DFT results

Compound  Case  Theory  Remark  Charge state stable throughout the band gap of Si0.75Ge0.25 [e]
Si dangling bond (backed by two Ge and one O) with added NH2 near the interface of HfO2/SiO2 on Si0.75Ge0.25(001) strained to Si  0.4 Å into the Si0.75Ge0.25 from interface 4, lower (001) face of Si0.75Ge0.25 against SiO2  DFT-HSE06  one site in one model; shallow levels aren't counted; a lower structure may be missing  0.00